DFT results

Crystal & Case & Functional & Remark & ¹⁷O QCC (C_Q) [MHz] & Asymmetry η$_Q$ of the quadrupole coupling tensor \\
\hline
InGaZnO$_4$ (amorphous) & O atom (of a hydroxyl; neighbours Zn at 1.99 Å (which has 4 O), In at 2.18 Å (6 O), Zn at 2.31 Å (5 O); H at 0.978 Å; 0.98 Å from the defect) at interstitial H (charge +1; as a hydroxyl; nearest metals Zn at 2.3 Å, In at 2.5 Å, Zn at 2.6 Å, Ga at 2.6 Å and Zn at 2.8 Å) & HSE06 on r2SCAN geometries & such values missed their lab check; a learned potential made the glass & -6.32 & 0.80 \\